Task: estimate the r2SCAN+rVV10 result for KOsBr6 [C2/c].
Answer: average electron effective mass 2.60 m_e

Task: estimate the DFT (r2SCAN) result for YGa₂Sn [P4/mmm].
Answer: number of electrons in occupied 4d states per Y atom 2.4, yttrium 4d band centre (filled states only, Fermi level at zero) -2.80 eV, number of electrons in occupied 4s states per Ga atom 1.3, gallium 4s band centre (filled states only, Fermi level at zero) -5.81 eV, number of electrons in occupied 4p states per Ga atom 1.9 and gallium 4p band centre (filled states only, Fermi level at zero) -3.30 eV

Task: estimate the DFT (r2SCAN) result for TiNbCP [P6₃mc].
Answer: average Ti Bader charge 1.63 e, average Nb Bader charge 1.57 e, average C Bader charge -1.91 e and average P Bader charge -1.29 e

Q: What does r2SCAN+U+rVV10 give for CoCl₂·6H₂O [C2/m]?
A: The Cl NQCC (absolute value) is 10.2 MHz and the highest Cl NQR frequency is 5.12 MHz.

Task: estimate the DFT (r2SCAN) result for YRh2Ge2 [P4/nmm].
Answer: number of electrons in occupied 4d states per Y atom 1.9, yttrium 4d band centre (filled states only, Fermi level at zero) -2.64 eV, number of electrons in occupied 4d states per Rh atom 8.4, rhodium 4d band centre (filled states only, Fermi level at zero) -2.95 eV, number of electrons in occupied 4s states per Ge atom 1.3 and germanium 4s band centre (filled states only, Fermi level at zero) -9.42 eV

Task: estimate the r2SCAN+rVV10 result for BiIn₃Br₆ [P2₁/c].
Answer: number of electrons in occupied 4p states per Br atom 5.3 and normalized first moment of the occupied Br 4p projected density of states about the VBM -2.80 eV

Q: What does hybrid DFT (HSE06) give for Fe₂As₃P [Pm]?
A: The calculated minimum direct band gap is 1.79 eV and the calculated band gap including spin-orbit coupling is 1.23 eV.

Task: estimate the DFT (r2SCAN) result for HoPtAs [P6₃/mmc].
Answer: absorption cross section per unit volume of a small sphere in water from 400 to 700 nm 16 μm²/μm³ and absorption cross section per unit volume of a small sphere in water from 700 to 1350 nm 5.8 μm²/μm³

Q: What does DFT (r2SCAN) give for NiPdGe2 [Pmn21]?
A: The absorption cross section per unit volume of a small sphere in water from 400 to 700 nm is 13 μm²/μm³ and the absorption cross section per unit volume of a small sphere in water from 700 to 1350 nm is 5.4 μm²/μm³.

Task: estimate the DFT (r2SCAN) result for Au₄In₂SnBi [Fmmm].
Answer: average Au Bader charge -0.72 e, average In Bader charge 0.76 e, average Sn Bader charge 0.77 e and average Bi Bader charge 0.61 e

Q: What does r2SCAN+rVV10 give for BaEuMnS₃ [Cmcm]?
A: The intraband plasma frequency is 0.49 eV, the root-mean-square Fermi velocity is 1.05 ×10⁵ m/s, the product of electrical resistivity ρ and carrier mean free path λ is 281 ×10⁻¹⁶ Ω m², the lowest Drude plasma frequency is 0.23 eV, the maximum plasma frequency is 0.59 eV and the ρλ along the most favorable axis is 157 ×10⁻¹⁶ Ω m².

Task: estimate the DFT (r2SCAN) result for Hf₃ZrC₂Sb₂ [P3m1].
Answer: DOS at E_F with SOC 0.45 per eV per atom